## orthorhombic WMoIrRh [Pmmm], neutral tungsten vacancy defect (v_{W}), 32-atom cell, from the pure elements
DFT-HSE06 results
remark: doubtful: it includes the strain energy of another functional's geometry
defect formation energy: 3.66 eV

## monoclinic Fe2Pt2Ni3 [C2/m], (100)-oriented surface, 12.2 Å film
DFT-PBEsol results
work function: 4.68 eV

## TaMn2S6, substitutional selenium impurity at the sulfur site (Se_{S}) (next to 2 Mn and 1 Ta) in a sheet, 1 in 18
DFT-PBEsol results
lattice constant a: 3.279 Å
lattice constant b: 16.76 Å
height between the outermost atoms: 3.083 Å
mean distance from the doped site to its 3 nearest neighbours: 2.505 Å
change in area per atom: 0.295 %

## tetragonal Ta5W4Al [P4/mmm]
optB88-vdW results
density of states within about 0.2 eV of the Fermi level: 0.533 states/eV per atom

## triclinic Ga2Al5P4As3 [P1], neutral aluminum vacancy defect (v_{Al}) (site 5 of 5), 28-atom cell
DFT-HSE06 results
remark: doubtful: the moment doesn't fit the electron count, so bands are partly filled on this k-mesh
calculated widest gap near the Fermi level: 1.434 eV
calculated gap between filled and empty levels: 0.000 eV
net spin moment of the cell: 1.756 μB
largest spin moment on one atom: 0.336 μB

## 2H-YCuO2, substitutional iridium impurity at the copper site (Ir_{Cu}), 25% Ir
DFT-PBEsol results
remark: doubtful: the moment doesn't fit the electron count, so bands are partly filled on this k-mesh
net spin moment of the cell: 1.156 μB
largest spin moment on one atom: 0.735 μB

## orthorhombic CaVCrB6 [Imm2]
OFR2 results
volume: 9.4 Å³/atom

## orthorhombic CuSbSnS4 [Imma], substitutional lead impurity at the antimony site (Pb_{Sb}), 1 in 4
DFT-r2SCAN results
density of states within about 0.4 eV of the Fermi level: 0.248 states/eV per atom